wurtzite-phase Al₀.₆₇Sc₀.₃₃N(0001) layer between two molybdenum (110) contacts held at the same potential, 8 cation planes thick, ordered alloy with zigzag chains of the rarer cation, bcc Mo strained to fit the film, abrupt single-domain model, with Ru in place of the metal of the electrode's first plane at its top interface, polarized away from the top interface, planes counted from the interface that the polarization points away from; r²SCAN+rVV10 (remark: not checked against measurements; an electrode reconstructed); local cation–anion polar displacement normal to the interface at cation plane 7 0.50 Å; local cation–anion polar displacement normal to the interface at cation plane 8 0.53 Å
α-cristobalite SiO2(101) with 4.9 single silanols per nm², band of the C-C stretch of CH3 bonded to C (one mode per cell) at the reacting site after the step O-SiMe3* + ZnEt2 → O-ZnEt* + SiMe3Et (earlier: SiMe3(NMe2) binds at O-H and loses NMe2 as HNMe2), 1.6 nm² cell; PBEsol (remark: such values missed their lab check in r2SCAN+rVV10; the product may have lower forms); harm. freq. 1017 1/cm
β-Si₃N₄(101̄0) with 4.5 × 10¹⁴ NH₂/cm² and 4.5 × 10¹⁴ NH/cm², etch step (*N)3Si(NH2) + HF(g) → (*N)2SiF(NH2) + *NH (HF breaking the Si-N back bond), supercell cross-section 1.32 nm²; HSE06-D3(BJ)//r²SCAN+rVV10 with a CCSD(T) cluster correction (remark: r2SCAN+rVV10 missed its lab check on barriers; a higher saddle may lie on the way); activation energy from the adsorbed state 1.96 eV; energy of the transition state with respect to the infinitely separated reactants 1.14 eV; backward barrier 1.54 eV
tungsten (110) after deposition of 14.2 F per nm² onto the bare surface, one impact of a neutral 25 eV Ar atom, incident along the normal, aimed at a point 0.1 Å from the middle of the widest gap between the top atoms, on a line that passes 1.92 Å from F 1.6 Å above the top and 1.74 Å from F 1.2 Å above the top, slab at 0 K, at the moment of the greatest force on the projectile; RPBE on r²SCAN geometries (remark: not checked against measurements; one trajectory, not a mean); P.E. w.r.t. the resting slab and a non-interacting projectile 17.98 eV
Ir(CH₂CHCH₂)(CO)₃(a) → Ir(CH₂CHCH)(CO)₃(a) + H(a) on the Ir(100) facet; optB88-vdW//rev-vdW-DF2 (remark: this method puts whole depositions too far uphill); ΔE of reaction with adsorbates at infinite separation -0.38 eV
hexagonal lanthanum oxide [#164], V_{La}-N_{O} pair, charge -3, spin 1/2, on the O site with 6 La at a mean 2.73 Å, about C1 symmetry, nucleus: O with 4 La at 2.36 to 2.40 Å, 3.0 Å from the atom with the most spin; HSE06; ¹⁷O principal hyperfine coupling constant (smallest in magnitude) 0.56 MHz; ¹⁷O A-tensor eigenvalue of intermediate magnitude 0.91 MHz; ¹⁷O A-tensor eigenvalue of largest magnitude -1.92 MHz; core correction A_1c to the ¹⁷O Fermi-contact hyperfine coupling 0.45 MHz
monoclinic zirconia [#14], Si_{Zr}-C_{O} pair, charge +3, at a 3-fold site of O, C1 symmetry, local vibrational mode: the 3rd highest of 3; r2SCAN (remark: its lab check passed, but had no case like this; may lie within the host's longitudinal optical band); harm. freq. 820 1/cm; harmonic frequency with ¹³C substituted for ¹²C at the defect C atom 818 1/cm
amorphous In-Zn oxide (In:Zn = 1:2), O atom (of a hydroxyl; neighbours Zn at 2.05 Å (which has 4 O), Zn at 2.10 Å (5 O), In at 2.30 Å (6 O); H at 0.969 Å; 0.97 Å from the defect) at interstitial H (charge +1; as a hydroxyl; nearest metals Zn at 2.4 Å, Zn at 2.5 Å, Zn at 2.6 Å, Zn at 2.7 Å and In at 2.7 Å), 1 eV broadening, energy scale calibrated to ZnO's measured peak; r²SCAN with a full core hole (remark: not checked against measurements; a learned potential made the glass); absolute height of the 1st of 3 peaks in the oxygen K-edge absorption spectrum 1.27 Mb; O K-edge XAS intensity at the top of peak 2 of 3 (as a cross section) 1.02 Mb; peak absorption cross section σ_peak at the oxygen K edge (3rd peak out of 3) 0.54 Mb